Simulation summary

Mo3 O8 Pb1 in Immm
functional: r²SCAN
remark: doubtful: the cell and its end members may not have kept one structure
alloy formation enthalpy from the P42/mnm parent compounds PbO2 and MoO2: -43.99 meV per atom